Calculated properties

Compound & Space group & Theory & Lowest optical phonon at the zone centre (negative if imaginary) [cm⁻¹] & Mean electronic relative permittivity & Long-wavelength refractive index (mean over directions) & Birefringence (extraordinary less ordinary index) \\
\hline
MgCs₂C₂O₆ & R3̄m & PBEsol & 49.51 & 2.759 & 1.661 & -0.161 \\